Computed values

With DFT-PBEsol, we obtain for CaPb₂Ti₃O₉ (Cmmm, no. 65) (4.5 GPa) a volume of 12 Å³/atom.
Calculations on Mo₃S₂Te₄ (P3m1, no. 156) (3 GPa) with HSE06+D3(BJ) yield a volume of 20 Å³/atom.